First-principles data

PET-OMAD-S (machine-learned potential) run on WMoB4 in P-6m2 finished: bulk modulus = 300 GPa
RPBE run on orthorhombic silver selenide (100) surface in No. 63, 6.8-Å-thick slab finished: ionization energy = 4.94 eV